Computed values

## Hf4NiRh (I422)
r2SCAN results
CIE L*: 80
colour parameter a*: 0.00
b* value: 3
C* (CIELAB color): 3

## La2Ag4InSn3 (P-4m2)
r2SCAN results
CIE L*: 77
colour parameter a*: 0.00
b* value: 2
C* (CIELAB color): 2

## tetragonal GaPd12Sc3 (P4/mmm, no. 123)
r2SCAN results
CIE L*: 81
colour parameter a*: -2
b* value: -7
C* (CIELAB color): 8

## ZrTiGa2 (Pmmm)
r2SCAN results
CIE L*: 76
colour parameter a*: 2
b* value: 3
C* (CIELAB color): 3

## Sn3SbTe2 (I4mm)
r2SCAN+rVV10 results
CIE L*: 88
colour parameter a*: 4
b* value: -2
C* (CIELAB color): 4

## monoclinic Sn2Pd6Sc (C2/m, no. 12)
r2SCAN results
CIE L*: 77
colour parameter a*: 3
b* value: 2
C* (CIELAB color): 4

## tetragonal PtCoMn2N (P4/mmm, no. 123)
r2SCAN results
CIE L*: 77
colour parameter a*: 0.00
b* value: 1
C* (CIELAB color): 1

## orthorhombic Mg5Y6Ge (Cmmm, no. 65)
r2SCAN results
CIE L*: 78
colour parameter a*: 3
b* value: -1
C* (CIELAB color): 3

## tetragonal CoMgSi (P4/nmm, no. 129)
r2SCAN results
CIE L*: 72
colour parameter a*: 6
b* value: 7
C* (CIELAB color): 9

## cubic GaV6As (Pm-3, no. 200)
r2SCAN results
CIE L*: 82
colour parameter a*: 1
b* value: 0.00
C* (CIELAB color): 1

## tetragonal AlPt4Pd4 (I4/mmm, no. 139)
r2SCAN results
CIE L*: 85
colour parameter a*: 0.00
b* value: 4
C* (CIELAB color): 4

## tetragonal Al4InZn3Ca2 (P-4m2, no. 115)
r2SCAN results
CIE L*: 80
colour parameter a*: 1
b* value: -3
C* (CIELAB color): 3